Simulation summary

HSE06 on r2SCAN geometries gives an O atom (bonded to 2 In and 2 Zn; 3.32 Å from the defect) at an O vacancy (charge 0; the missing O was bonded to 1 In and 2 Ga; nearest metals Ga at 1.5 Å, Ga at 1.8 Å, In at 2.9 Å, In at 2.9 Å and Zn at 3.2 Å) in amorphous multicomponent oxide with In, Ga and Zn cations in a mole ratio of 1:2:1 (remark: such values missed their lab check; a learned potential made the glass) a quadrupole coupling C_Q of ¹⁷O of -2.37 MHz.
r2SCAN predicts that an O atom (bonded to 3 In; 3.83 Å from the defect) at an O vacancy holding two H (charge 0; as two H on metals; the missing O was bonded to 2 In and 1 Zn; nearest metals Zn at 1.9 Å, In at 2.2 Å, In at 2.4 Å, Zn at 3.2 Å and In at 3.4 Å) in amorphous In-Zn-O with In:Zn = 5:1 (remark: such values missed their lab check; a learned potential made the glass; the structure isn't a minimum in HSE06) has a quadrupole coupling C_Q of ¹⁷O of 4.98 MHz and a field-gradient asymmetry η of 0.41.
HSE06 on r2SCAN geometries predicts that an O atom (bonded to 3 Ga; 2.46 Å from the defect) at interstitial H (charge -1; as H on metal; nearest metals Ga at 1.5 Å, Ga at 2.4 Å, Ga at 3.1 Å, Ga at 3.2 Å and Ga at 3.3 Å) in amorphous Ga2O3 (remark: such values missed their lab check; a learned potential made the glass; usually not the lowest form at this charge) has a quadrupole coupling C_Q of ¹⁷O of 6.94 MHz.
LAK on r2SCAN geometries gives an O atom (bonded to 3 Ga; 2.62 Å from the defect) at an O vacancy holding one H (charge -1; as H on metal; the missing O was bonded to 1 In and 2 Ga; nearest metals Ga at 1.6 Å, In at 1.7 Å, Ga at 2.1 Å, Ga at 3.2 Å and Ga at 3.8 Å) in amorphous In-Ga-O with In:Ga = 1:2 (remark: such values missed their lab check; a learned potential made the glass; metals trap two of the electrons, and in HSE06 such forms are almost never as stable as charge +1) a quadrupole coupling C_Q of ¹⁷O of 4.21 MHz.
HSE06 on r2SCAN geometries gives an O atom (bonded to 2 Ga and 1 Zn; 3.36 Å from the defect) at an O vacancy holding one H (charge +1; as H on metal; the missing O was bonded to 2 Ga and 2 Zn; nearest metals Zn at 1.7 Å, Ga at 1.9 Å, Ga at 2.3 Å, Zn at 2.4 Å and Ga at 3.4 Å) in amorphous multicomponent oxide with In, Ga and Zn cations in a mole ratio of 1:3:2 (remark: such values missed their lab check; a learned potential made the glass) a quadrupole coupling C_Q of ¹⁷O of 4.73 MHz.
HSE06 on r2SCAN geometries gives an O atom (of a hydroxyl; neighbours In at 2.15 Å (which has 6 O), In at 2.16 Å (5 O); H at 1.005 Å; 1.01 Å from the defect) at interstitial H (charge +1; as a hydroxyl; nearest metals Zn at 2.2 Å, In at 2.5 Å, In at 2.7 Å, Zn at 2.8 Å and Zn at 2.9 Å) in amorphous In-Zn-O with In:Zn = 1:2 (remark: such values missed their lab check; a learned potential made the glass) a quadrupole coupling C_Q of ¹⁷O of 5.34 MHz and a field-gradient asymmetry η of 0.62.
LAK on r2SCAN geometries gives an O atom (bonded to 2 In and 2 Zn; 2.54 Å from the defect) at an O vacancy holding one H (charge -1; as H on metal; the missing O was bonded to 1 In and 2 Zn; nearest metals Zn at 1.7 Å, In at 1.9 Å, Zn at 2.0 Å, Zn at 3.1 Å and Zn at 3.4 Å) in amorphous In-Zn-O with In:Zn = 1:1 (remark: such values missed their lab check; a learned potential made the glass; it may ionize in a larger cell; metals trap two of the electrons, and in HSE06 such forms are almost never as stable as charge +1) a quadrupole coupling C_Q of ¹⁷O of -1.03 MHz.
r2SCAN predicts that an O atom (bonded to 4 Zn at 1.91 to 2.29 Å) in amorphous In-Zn-O with In:Zn = 2:1 (defect-free, quenched sample 8) (remark: such values missed their lab check; a learned potential made the glass) has a quadrupole coupling C_Q of ¹⁷O of 1.75 MHz and a field-gradient asymmetry η of 0.84.
HSE06 on r2SCAN geometries predicts that an O atom (bonded to 2 In and 2 Zn; 2.56 Å from the defect) at two interstitial H from a split H2 (charge 0; as one H on metal and a hydroxyl; the metals nearest to either H are Zn at 1.6 Å, Zn at 1.7 Å, Zn at 2.5 Å, Zn at 2.5 Å and In at 2.7 Å) in amorphous In-Zn-O with In:Zn = 1:3 (remark: such values missed their lab check; a learned potential made the glass; includes a lasting rearrangement of the glass) has a quadrupole coupling C_Q of ¹⁷O of 5.89 MHz.
r2SCAN gives an O atom (bonded to 3 In; 3.61 Å from the defect) at an O vacancy holding one H (charge +1; as H on metal; the missing O was bonded to 4 In; nearest metals In at 2.0 Å, In at 2.1 Å, In at 2.2 Å, In at 2.9 Å and In at 3.5 Å) in amorphous In2O3 (remark: such values missed their lab check; a learned potential made the glass) a quadrupole coupling C_Q of ¹⁷O of 5.46 MHz and a field-gradient asymmetry η of 0.34.
HSE06 on r2SCAN geometries gives an O atom (neighbours Ga at 1.86 Å (which has 4 O), In at 2.07 Å (5 O), In at 2.08 Å (6 O); 2.48 Å from the defect) at interstitial H (charge -1; as H on metal; nearest metals In at 1.7 Å, Ga at 2.6 Å, In at 2.7 Å, Ga at 2.8 Å and Zn at 2.8 Å) in amorphous multicomponent oxide with In, Ga and Zn cations in a mole ratio of 1:4:1 (remark: such values missed their lab check; a learned potential made the glass; usually not the lowest form at this charge) a quadrupole coupling C_Q of ¹⁷O of 6.11 MHz and a field-gradient asymmetry η of 0.45.
r2SCAN predicts that an O atom (bonded to 2 Ga and 1 Zn; 3.86 Å from the defect) at an O vacancy holding one H (charge -1; as H on metal; the missing O was bonded to 3 Ga; nearest metals Ga at 1.8 Å, Ga at 1.8 Å, Ga at 1.9 Å, Zn at 3.6 Å and Ga at 3.6 Å) in amorphous Ga-Zn oxide (Ga:Zn = 5:1) (remark: such values missed their lab check; a learned potential made the glass; metals trap two of the electrons; the sign means little, as η is near 1) has a quadrupole coupling C_Q of ¹⁷O of 5.06 MHz and a field-gradient asymmetry η of 0.96.
HSE06 on r2SCAN geometries gives an O atom (bonded to 1 In, 2 Ga and 1 Zn; 3.25 Å from the defect) at interstitial H (charge -1; as a hydroxyl; nearest metals Ga at 2.4 Å, Ga at 2.5 Å, In at 2.6 Å, Ga at 2.7 Å and In at 2.9 Å) in amorphous In-Ga-Zn oxide (In:Ga:Zn = 2:3:1) (remark: such values missed their lab check; a learned potential made the glass; it may ionize in a larger cell; metals trap two of the electrons, and in HSE06 such forms are almost never as stable as charge +1) a quadrupole coupling C_Q of ¹⁷O of 1.38 MHz.
HSE06 on r2SCAN geometries gives an O atom (bonded to 1 In and 2 Ga; 2.90 Å from the defect) at an O vacancy with one H 2.7 Å away (charge -1; as H on metal; the missing O was bonded to 2 In and 1 Zn; the metals nearest to the vacant site are Zn at 1.7 Å, In at 1.7 Å, In at 2.3 Å, Zn at 3.2 Å and In at 3.3 Å) in underdense amorphous InGaZnO4 of density 5.53 g/cm³ (remark: such values missed their lab check; a learned potential made the glass; metals trap two of the electrons, and in HSE06 such forms are almost never as stable as charge +1) a quadrupole coupling C_Q of ¹⁷O of 4.17 MHz.
HSE06 on r2SCAN geometries gives an O atom (bonded to 1 In and 3 Zn; 3.75 Å from the defect) at an O vacancy with one H 4.0 Å away (charge -1; as H on metal; the missing O was bonded to 4 Zn; the metals nearest to the vacant site are In at 1.9 Å, Zn at 2.0 Å, Zn at 2.0 Å, Zn at 2.0 Å and In at 3.2 Å) in amorphous In-Zn-O with In:Zn = 1:5 (remark: such values missed their lab check; a learned potential made the glass; it may ionize in a larger cell; metals trap two of the electrons, and in HSE06 such forms are almost never as stable as charge +1) a quadrupole coupling C_Q of ¹⁷O of 3.01 MHz.
r2SCAN gives an O atom (bonded to 2 In and 1 Ga at 1.90 to 2.21 Å) in amorphous In-Ga-O with In:Ga = 1:5 (defect-free, quenched sample 5) (remark: such values missed their lab check; a learned potential made the glass; the sign means little, as η is near 1) a quadrupole coupling C_Q of ¹⁷O of 5.30 MHz and a field-gradient asymmetry η of 0.95.
r2SCAN gives an O atom (bonded to 3 In and 1 Zn; 2.88 Å from the defect) at interstitial H (charge +1; as a hydroxyl; nearest metals In at 2.5 Å, In at 2.5 Å, In at 2.6 Å, In at 3.1 Å and Ga at 3.3 Å) in amorphous multicomponent oxide with In, Ga and Zn cations in a mole ratio of 3:2:1 (remark: such values missed their lab check; a learned potential made the glass) a quadrupole coupling C_Q of ¹⁷O of -1.32 MHz and a field-gradient asymmetry η of 0.68.
HSE06 on r2SCAN geometries gives an O atom (bonded to 4 In; 3.34 Å from the defect) at interstitial H (charge -1; as H on metal; nearest metals Zn at 1.7 Å, In at 1.8 Å, Ga at 2.8 Å, In at 3.3 Å and In at 3.4 Å) in amorphous multicomponent oxide with In, Ga and Zn cations in a mole ratio of 4:1:1 (remark: such values missed their lab check; a learned potential made the glass; usually not the lowest form at this charge) a quadrupole coupling C_Q of ¹⁷O of -3.53 MHz.
LAK on r2SCAN geometries predicts that an O atom (bonded to 3 Ga and 1 Zn; 3.11 Å from the defect) at an O vacancy holding two H (charge +2; as one H on metal and a hydroxyl; the missing O was bonded to 2 Ga and 1 Zn; nearest metals Ga at 1.7 Å, Zn at 2.0 Å, Ga at 2.5 Å, Zn at 2.9 Å and Ga at 3.1 Å) in amorphous Ga-Zn-O with Ga:Zn = 2:1 (remark: such values missed their lab check; a learned potential made the glass; includes a lasting rearrangement of the glass) has a quadrupole coupling C_Q of ¹⁷O of -1.67 MHz.
HSE06 on r2SCAN geometries predicts that an O atom (bonded to 3 In and 1 Ga at 1.88 to 2.35 Å) in amorphous In-Ga-O with In:Ga = 1:1 (defect-free, quenched sample 6) (remark: such values missed their lab check; a learned potential made the glass) has a quadrupole coupling C_Q of ¹⁷O of 2.40 MHz.
HSE06 on r2SCAN geometries predicts that an O atom (bonded to 1 In and 3 Zn; 3.67 Å from the defect) at an O vacancy holding two H (charge 0; as two H on metals; the missing O was bonded to 4 In; nearest metals In at 2.2 Å, In at 2.3 Å, In at 2.4 Å, In at 2.8 Å and Zn at 3.0 Å) in amorphous In-Ga-Zn oxide (In:Ga:Zn = 2:1:3) (remark: such values missed their lab check; a learned potential made the glass) has a quadrupole coupling C_Q of ¹⁷O of -2.63 MHz.
LAK on r2SCAN geometries predicts that an O atom (bonded to 1 Ga and 3 Zn; 3.96 Å from the defect) at interstitial H (charge +1; as a hydroxyl; nearest metals Ga at 2.4 Å, Zn at 2.4 Å, Zn at 2.5 Å, Zn at 2.9 Å and Zn at 3.0 Å) in amorphous Ga-Zn-O with Ga:Zn = 1:2 (remark: such values missed their lab check; a learned potential made the glass; includes a lasting rearrangement of the glass; the sign means little, as η is near 1) has a quadrupole coupling C_Q of ¹⁷O of 2.71 MHz.
LAK on r2SCAN geometries gives an O atom (bonded to 2 In and 1 Ga; 2.66 Å from the defect) at an O vacancy holding two H (charge +2; as one H on metal and a hydroxyl; the missing O was bonded to 2 In and 2 Ga; nearest metals Ga at 1.9 Å, In at 2.2 Å, In at 2.3 Å, Ga at 3.3 Å and Ga at 3.5 Å) in amorphous In-Ga-O with In:Ga = 2:1 (remark: such values missed their lab check; a learned potential made the glass) a quadrupole coupling C_Q of ¹⁷O of 5.05 MHz.
r2SCAN predicts that an O atom (bonded to 3 In at 2.09 to 2.24 Å) in amorphous multicomponent oxide with In, Ga and Zn cations in a mole ratio of 10:1:1 (defect-free, quenched sample 5) (remark: such values missed their lab check; a learned potential made the glass) has a quadrupole coupling C_Q of ¹⁷O of 3.17 MHz and a field-gradient asymmetry η of 0.61.